Simulation summary

[DFT (PBEsol)] Ba3SrSn4O12 [Pmm2], -1.2% uniaxial strain along [100]: longest Sr bond length in the first coordination shell = 3.241 Å, mean strain normal to the load axis = 0.290 %
[r2SCAN meta-GGA] Ni2SrTiZn [Amm2, no. 38]: longest Sr bond length in the first coordination shell = 3.371 Å
[DFT (PBEsol)] BiO6Sr2Ta [Pmm2, no. 25], external pressure of 8 GPa: longest Sr bond length in the first coordination shell = 2.980 Å, ΔV/V = -9.756 %
[r2SCAN meta-GGA] Sr4Fe4O11 [Cmmm], -1% uniaxial strain along [001]: longest Sr bond length in the first coordination shell = 2.969 Å, mean strain normal to the load axis = 0.239 %
[DFT (PBEsol)] GeO5SrTi [P21/c, no. 14], (001)-plane biaxial strain: +1.2%: longest Sr bond length in the first coordination shell = 2.611 Å, out-of-plane strain ε_⊥ for the (001) orientation = -0.826 %
[DFT-LDA] BaSrTiSnO6 [Pmmm], -1.2% biaxial strain in the (100) plane: longest Sr bond length in the first coordination shell = 2.791 Å, out-of-plane strain ε_⊥ for the (100) orientation = 0.780 %
[DFT (PBEsol)] Sr2ZnTeO6 [C2/m], -0.75% biaxial strain in the (001) plane: longest Sr bond length in the first coordination shell = 2.608 Å, out-of-plane strain ε_⊥ for the (001) orientation = 0.592 %
[DFT (PBE)] strontium dicarbide-II, [001] axis strained uniaxially by -3%: longest Sr bond length in the first coordination shell = 3.070 Å, mean strain normal to the load axis = 1.261 %
[DFT (PBEsol)] BaSrTi2O6 [Amm2]: longest Sr bond length in the first coordination shell = 2.910 Å
[r2SCAN meta-GGA] HfO6RuSr2 [C2/m, no. 12], (001)-plane biaxial strain: +4.5%: longest Sr bond length in the first coordination shell = 3.155 Å, out-of-plane strain ε_⊥ for the (001) orientation = -4.065 %
[DFT (PBE)] O2RhS2Sr2 [Imm2, no. 44], (001)-plane biaxial strain: +3%: longest Sr bond length in the first coordination shell = 3.477 Å, out-of-plane strain ε_⊥ for the (001) orientation = -1.900 %
[DFT (PBE)] potassium strontium vanadate [Pnma, no. 62], (100)-plane biaxial strain: -1.5%: longest Sr bond length in the first coordination shell = 2.742 Å, out-of-plane strain ε_⊥ for the (100) orientation = 0.920 %